DFT (r2SCAN) gives the Ti3La/amorphous HfO2 interface (remark: a learned potential made the glass) a Φm of the separated electrode of 2.832 eV and a work of separation W_sep without relaxation of 3.088 J/m².

DFT (r2SCAN) gives the crystalline Mo3Pt/amorphous ZrO2 interface, with 7 interfacial O atoms per nm² (remark: a learned potential made the glass) a Φm of the separated electrode of 5.570 eV and a work of separation W_sep without relaxation of 2.475 J/m².

DFT (r2SCAN) gives the largely disordered Pb3Nb/amorphous Al2O3 interface, with 2 interfacial O atoms per nm² (remark: a learned potential made the glass) a Φm of the separated electrode of 4.385 eV and a work of separation W_sep without relaxation of 1.212 J/m².

DFT (r2SCAN) predicts that the crystalline Ta3Al/amorphous Al2O3 interface, with 4.5 interfacial O atoms per nm² (remark: a learned potential made the glass) has a Φm of the separated electrode of 4.853 eV and a work of separation W_sep without relaxation of 2.752 J/m².

DFT (r2SCAN) predicts that crystalline Cr3Pt on amorphous Al2O3 with 4.5 O/nm² between them (remark: a learned potential made the glass) has a Φm of the separated electrode of 5.051 eV and a work of separation W_sep without relaxation of 1.849 J/m².

DFT (r2SCAN) gives the W3Ta/amorphous ZrO2 interface (remark: a learned potential made the glass) a Φm of the separated electrode of 4.205 eV and a work of separation W_sep without relaxation of 3.381 J/m².

DFT (r2SCAN) gives the largely disordered Sr3Cr/amorphous ZrO2 interface, with 2 interfacial O atoms per nm² (remark: a learned potential made the glass) a Φm of the separated electrode of 2.907 eV and a work of separation W_sep without relaxation of 3.299 J/m².

DFT (r2SCAN) gives the largely disordered PbW/amorphous ZrO2 interface, with 2 interfacial O atoms per nm² (remark: a learned potential made the glass) a Φm of the separated electrode of 4.311 eV and a work of separation W_sep without relaxation of 1.324 J/m².

DFT (r2SCAN) predicts that the largely disordered Be3Hf/amorphous Al2O3 interface, with 7 interfacial O atoms per nm² (remark: a learned potential made the glass) has a Φm of the separated electrode of 3.985 eV.

DFT (r2SCAN) predicts that LuTa on amorphous HfO2 (remark: a learned potential made the glass) has a Φm of the separated electrode of 3.032 eV and a work of separation W_sep without relaxation of 3.726 J/m².

DFT (r2SCAN) gives the Bi3Ta/amorphous ZrO2 interface (remark: a learned potential made the glass) a Φm of the separated electrode of 4.049 eV and a work of separation W_sep without relaxation of 0.498 J/m².

DFT (r2SCAN) predicts that crystalline Mo3WN4 on amorphous Al2O3 with 7 O/nm² between them (remark: a learned potential made the glass) has a Φm of the separated electrode of 4.970 eV.

DFT (r2SCAN) predicts that the crystalline Zr3AlC4/amorphous HfSiO4 interface (remark: a learned potential made the glass) has a Φm of the separated electrode of 4.165 eV and a work of separation W_sep without relaxation of 2.225 J/m².

DFT (r2SCAN) gives Al3Zr on amorphous HfSiO4 (remark: a learned potential made the glass) a Φm of the separated electrode of 4.110 eV and a work of separation W_sep without relaxation of 1.120 J/m².

DFT (r2SCAN) gives the crystalline Ti3TaN4/amorphous HfSiO4 interface (remark: a learned potential made the glass) a Φm of the separated electrode of 2.746 eV and a work of separation W_sep without relaxation of 1.049 J/m².

DFT (r2SCAN) gives the crystalline Zr3V/amorphous ZrO2 interface (remark: a learned potential made the glass) a Φm of the separated electrode of 3.627 eV and a work of separation W_sep without relaxation of 4.614 J/m².

DFT (r2SCAN) gives the Cu3Ga/amorphous HfO2 interface (remark: a learned potential made the glass) a Φm of the separated electrode of 4.333 eV and a work of separation W_sep without relaxation of 1.002 J/m².

DFT (r2SCAN) gives crystalline Ru on amorphous HfO2 with 2 O/nm² between them (remark: a learned potential made the glass) a Φm of the separated electrode of 5.471 eV and a work of separation W_sep without relaxation of 1.699 J/m².

DFT (r2SCAN) predicts that the largely disordered AlZn/amorphous Al2O3 interface, with 2 interfacial O atoms per nm² (remark: a learned potential made the glass) has a Φm of the separated electrode of 4.545 eV and a work of separation W_sep without relaxation of 2.332 J/m².

DFT (r2SCAN) gives the crystalline Ta3ZrN4/amorphous Al2O3 interface, with 4.5 interfacial O atoms per nm² (remark: a learned potential made the glass) a Φm of the separated electrode of 5.648 eV.

DFT (r2SCAN) gives the crystalline HfWC2/amorphous ZrO2 interface, with 7 interfacial O atoms per nm² (remark: a learned potential made the glass) a Φm of the separated electrode of 5.082 eV.

DFT (r2SCAN) predicts that the crystalline Hf3NbC4/amorphous Al2O3 interface, with 4.5 interfacial O atoms per nm² (remark: a learned potential made the glass) has a Φm of the separated electrode of 4.814 eV.

DFT (r2SCAN) gives the crystalline Zr3Hf/amorphous HfO2 interface, with 4.5 interfacial O atoms per nm² (remark: a learned potential made the glass) a Φm of the separated electrode of 3.957 eV and a work of separation W_sep without relaxation of 3.641 J/m².

DFT (r2SCAN) gives the crystalline Nb3Ru/amorphous HfSiO4 interface, with 4.5 interfacial O atoms per nm² (remark: a learned potential made the glass) a Φm of the separated electrode of 4.764 eV and a work of separation W_sep without relaxation of 1.733 J/m².